First-principles data

MnRu3(10-13) in P6_3/mmc / r²SCAN / work function: 4.4 eV
La4GeP2 in I-42d / r²SCAN / intermediate principal plasma energy normalized to the largest: 0.77 / flat-surface absorptance averaged over the solar spectrum: 56 % / light transmittance τv of a layer of thickness 10 nm under daylight illumination: 46 % / quasi-static Q_LSPR (−ε1/ε2) at 633 nm: 0.00 / R(633 nm): 36 % / polarization contrast in reflectance at 633 nm: 5 points
TaRu5 in P-62m / r²SCAN / theoretical density: 13.38 g cm⁻³ / ΔE vs. competing phases: 75 meV/atom / E_coh: 6.68 eV/atom / Fermi-level density of states: 1.07 per eV per atom
MgScAlO4 in R3m, (11-20) surface / r²SCAN / surface energy γ: 1.4 J/m2
Li2BaPbO4 in I-42m / r²SCAN / calculated direct band gap: 2.05 eV
layered perovskite Ca3Ti2O7 / the Bethe-Salpeter equation (on r2SCAN's bands) / BSE binding energy of the lowest singlet exciton: 0.527 eV / exciton singlet–triplet splitting: 17.0 meV / oscillator strength of the first bright exciton along its strongest polarization direction: 0.64 per nm³ / total oscillator strength density of the lowest-lying bright exciton: 0.21 per nm³ / splitting between the lowest singlet and the first non-dark singlet: 47 meV / splitting between the lowest singlet and the lowest bright exciton: 104 meV
Ga-jadeite (NaGaSi2O6) / r²SCAN / theoretical density: 3.89 g cm⁻³ / ΔE vs. competing phases: -20 meV/atom / E_coh: 5.72 eV/atom
MgHfO3 in R3c / r²SCAN / lattice contribution to the thermal conductivity at 300 K, maximized over direction (Boltzmann equation, r2SCAN functional): 13.54 W m⁻¹ K⁻¹